DFT results

Formula, Space group, Functional, Result
nitrosyl fluoride, P2_12_12_1, r2SCAN+rVV10, slope of Eg versus pressure -151 meV/GPa; computed dE_g/d ln V 1.67 eV; computed change in the smallest direct energy gap per unit volumetric strain 1.20 eV; bulk modulus of elasticity 11.0 GPa
NiPd2F9, P321, r2SCAN+U, slope of Eg versus pressure 4.0 meV/GPa; computed dE_g/d ln V -0.09 eV; computed change in the smallest direct energy gap per unit volumetric strain -0.33 eV; logarithmic derivative of the magnetic moment with respect to volume -0.20; bulk modulus of elasticity 23.4 GPa
YAl3N4, Cm, r²SCAN, slope of Eg versus pressure 23.9 meV/GPa; computed dE_g/d ln V -4.02 eV; computed change in the smallest direct energy gap per unit volumetric strain -6.01 eV; bulk modulus of elasticity 168 GPa
Y2ZnS4, Pnma, r²SCAN, slope of Eg versus pressure -19.3 meV/GPa; computed dE_g/d ln V 1.35 eV; computed change in the smallest direct energy gap per unit volumetric strain 1.35 eV; bulk modulus of elasticity 70.2 GPa